First-principles data

formula; space group; functional; result
Ti4AlC2Bi; P-6m2, No. 187; r2SCAN; "field gradient Vzz (Al) -4.97 ×10²¹ V/m²; field gradient's asymmetry (Al) 0.00; quadrupole coupling size (Al) 17.6 MHz; highest NQR line (Al) 5.29 MHz; field gradient Vzz (C) 0.24 ×10²¹ V/m²; field gradient's asymmetry (C) 0.00"
Ru3AlSi2; P4/mmm, No. 123; r2SCAN; "wavelength (dip in reflectance) 720 nm; reflectance (dip in reflectance) 20 %"